Simulation summary

Compound  Symmetry  Theory  Result
Rh$_4$PdAl$_5$  P4/mmm  r²SCAN  computed band gap 0.00 eV
Na$_2$GeSe$_3$  P2$_1$/c  r2SCAN+rVV10  average partial charge on sodium by Bader partitioning 0.86 e; average partial charge on germanium by Bader partitioning 1.02 e; average partial charge on selenium by Bader partitioning -0.91 e
MnSb$_4$O$_6$Cl$_2$  P2$_1$2$_1$2$_1$  r2SCAN+U  average partial charge on manganese by Bader partitioning 1.56 e; average partial charge on antimony by Bader partitioning 1.95 e; average partial charge on oxygen by Bader partitioning -1.31 e; average partial charge on chlorine by Bader partitioning -0.75 e
C$_{32}$H$_{28}$N$_4$NiO$_8$  P$\bar{1}$  r2SCAN+rVV10  stiffness coefficient c$_{45}$ 3.3 GPa; stiffness coefficient c$_{46}$ -3.4 GPa; stiffness coefficient c$_{56}$ -4.7 GPa
CuAu$_8$Ga$_2$  C2/m  r²SCAN  mean Cu Bader volume 11.4 Å3; mean Au Bader volume 20.0 Å3; mean Ga Bader volume 13.6 Å3
Ti$_5$In$_4$Ga  P4/mmm  r²SCAN  G-modulus 61.5 GPa; Young's modulus 153 GPa; Poisson's ratio ν 0.25; ρ$_{calc}$ 6.93 g cm⁻³; bulk modulus (K) 101 GPa; A$_U$ 0.47
NaThON  R$\bar{3}$m  r²SCAN  enthalpy of formation -2.09 eV atom⁻¹
Hf$_2$MnZn$_6$  P$\bar{3}$m1  r²SCAN  average volume per atom 15.7 Å³ per atom
AsOF  P2$_1$/c  r2SCAN+rVV10  shortest As–O distance 1.77 Å; shortest As–F distance 1.78 Å
Sc$_3$RhAl$_3$Sn$_2$  P$\bar{6}$2m  r²SCAN  Sc-3d N(E$_F$) per eV per Sc atom 0.55; Rh-4d N(E$_F$) per eV per Rh atom 0.23; Al-3p N(E$_F$) per eV per Al atom 0.14; Sn-5s N(E$_F$) per eV per Sn atom 0.009; Sn-5p N(E$_F$) per eV per Sn atom 0.082
SrY2Sn9  P4/mmm  r²SCAN  DOS at the Fermi level 0.53 per eV per atom
Pb2CuO2IBr  Cm  r2SCAN+rVV10  conduction-band effective mass 0.98 mₑ
Sc$_2$Mg$_2$Ag$_3$Zn  P$\bar{4}$m2  r²SCAN  computed band gap 0.00 eV
MgAsSe$_3$  R$\bar{3}$  r2SCAN+rVV10  stiffness coefficient c$_{11}$ 90.8 GPa; stiffness coefficient c$_{12}$ 23.3 GPa; stiffness coefficient c$_{13}$ 8.5 GPa; stiffness coefficient c$_{33}$ 30.2 GPa; stiffness coefficient c$_{44}$ 9.1 GPa; stiffness coefficient c$_{14}$ -0.2 GPa
Sc$_4$Pd$_2$AgIn  R$\bar{3}$m  r²SCAN  stiffness coefficient c$_{11}$ 146 GPa; stiffness coefficient c$_{12}$ 83.4 GPa; stiffness coefficient c$_{13}$ 70.0 GPa; stiffness coefficient c$_{33}$ 156 GPa; stiffness coefficient c$_{44}$ 31.9 GPa; stiffness coefficient c$_{14}$ -6.7 GPa
Sr4Bi2O  I4/mmm  r2SCAN+rVV10  band gap pressure coefficient -35.2 meV/GPa; computed hydrostatic deformation potential of the gap (dE_g/dlnV) 1.53 eV; computed a$_V$ (lowest direct gap) 1.42 eV; bulk modulus (K) 43.3 GPa